Simulation summary

- film of Pt2Te3(0001) on Pr2O2Se(0001): r²SCAN+rVV10 shortest distance across 3.36 Å, interface dipole 0.39 eV
- film of Cu2MgSiSe4(010) on Sr2TiO4(110): r²SCAN+rVV10 work of separation 0.60 J/m², shortest distance across 1.97 Å, interface dipole 0.74 eV
- Ca5Ag3 on a Si(100) substrate: DFT-r2SCAN interface energy -0.36 J/m²
- film of cubic ZnS(110) on KAs(001): r²SCAN+rVV10 work of separation 0.30 J/m², shortest distance across 2.58 Å, interface dipole 1.87 eV
- PdSi on a Si(111) substrate, with interfacial F: DFT-r2SCAN interface energy -0.62 J/m²
- film of Ba3In2O6(001) on MnTe(10-10): r²SCAN+rVV10 with HSE06 band edges valence offset (film less substrate) 0.00 eV, conduction offset (film less substrate) 1.05 eV
- S_Si substitutional defect at the Si(111)-SiO2 interface, abrupt-interface model, at a coverage of 0.49 × 10¹⁴ atoms cm⁻²: DFT-r2SCAN (remark: another sort of site lies lower; an idealized interface; this method failed its lab check) segregation energy (from the interior of Si) -0.33 eV, potential step from the dopant (rise of SiO2's bands against Si's) -0.42 eV
- largely disordered NiTl/HfO2 stack: DFT-r2SCAN (remark: a learned potential made the glass; this method failed its lab check) effective work function 4.161 eV
- C2/m CoGe(110) on Fddd TiSi2(010): r²SCAN+rVV10 work of separation 3.85 J/m², shortest distance across 2.24 Å, contact potential 0.53 eV
- film of CdGeAs2(110) on MgGeAs2(110): DFT-HSE06 (remark: not checked against measurements) valence offset (film less substrate) 0.35 eV, conduction offset (film less substrate) -0.72 eV
- Al0.7Ti0.3O1.65/single-layer WS2 gate stack: dielectric-dependent PBE0 (remark: a learned potential made the glass; this method failed its lab check) computed insulator gap 6.059 eV
- film of Pd(100) on Lu2SiO5(11-1): r²SCAN+rVV10 (remark: this method failed a lab check: work of separation) work of separation 1.29 J/m²
- TiS on a ZnO(0001) substrate: DFT-r2SCAN interface energy -2.54 J/m²
- interface between Ag(001) and rutile-type SiO2(110): r²SCAN+rVV10 with HSE06 band edges electron barrier 3.20 eV; vs expt.: Ag on SiO2 (amorphous): Schottky barrier for electrons 4.2 eV (film, metal Fermi level to SiO2 conduction band edge)
- film of CdSiAs2(110) on ZnSnP2(110): DFT-HSE06 (remark: not checked against measurements) valence offset (film less substrate) 0.16 eV, conduction offset (film less substrate) -0.10 eV
- Pbca HfO2(001) on P2/c ScTaO4(010): r²SCAN+rVV10 work of separation 2.89 J/m², shortest distance across 2.06 Å, interface dipole 0.86 eV
- film of V2O5(001) on KLaS2(0001): r²SCAN+rVV10 with HSE06 band edges valence offset (film less substrate) -2.16 eV, conduction offset (film less substrate) -2.77 eV
- film of V2AlC(0001) on CaAl4O7(11-1): r²SCAN+rVV10 shortest distance across 2.01 Å, interface dipole 0.46 eV
- film of Ta3B2(100) on AlInAs2(100) [zincblende (110)]: r²SCAN+rVV10 (remark: this method failed a lab check: work of separation) work of separation 2.77 J/m²
- I41/amd Sn(101) on P21/c ZrO2(110): r²SCAN+rVV10 (remark: this method failed a lab check: work of separation) work of separation 0.75 J/m²
- film of ThP(100) on AlP(110): r²SCAN+rVV10 shortest distance across 2.62 Å, interface dipole -1.76 eV
- Al on Si(110): DFT-r2SCAN interface energy 1.05 J/m²
- ScAl3 on an InGaP2(001) substrate: DFT-r2SCAN interface energy 0.39 J/m²
- Mo8P5 on a Si(111) substrate: r²SCAN with HSE06 band edges (remark: this method failed its lab check) electron barrier 0.66 eV, hole barrier 0.46 eV